First-principles data

Q: What does r2SCAN+D3(BJ)-ATM give for a neutral Pt interstitial in Pt5PdSe12 (space group C2/m) (36-atom cell)?
A: The N(E) within ~0.4 eV of E_F is 0.302 states/eV per atom.

Task: estimate the HSE03 result for W at the Zr position (WZr) (next to 4 Au, 4 In and 4 Zr) in InAu2Zr3 (space group P4/mmm, tetragonal) (site fraction 1/12).
Answer: N(E) within ~0.4 eV of E_F 0.761 states/eV per atom

Task: estimate the r2SCAN result for neutral antisite Au on the In sublattice (AuIn) in InAu (space group P21/m, monoclinic) (24-atom host supercell).
Answer: N(E) within ~0.4 eV of E_F 0.310 states/eV per atom

Q: What does PBEsol give for GaZr4Si (space group I422, tetragonal)?
A: The N(E) within ~0.4 eV of E_F is 0.829 states/eV per atom.